Simulation summary

With r2SCAN, we obtain for lonsdaleite Si a mean surface energy of the equilibrium shape of 1.48 J/m², a share of the equilibrium shape on its main form of face of 22 %, a flatness of the equilibrium shape of 1, an elongation of the equilibrium shape of 1.19, a sphericity of the equilibrium shape of 0.98 and a formation energy of a 5 nm particle of 0.243 eV per atom. As measured, Si (Fd-3m) has a surface energy of 1.23 J/m² ({111} implied).
With r²SCAN+D4, we obtain for the (100) surface of Au2TeO6 (space group P21/c) a surface energy of 0.3 J/m2.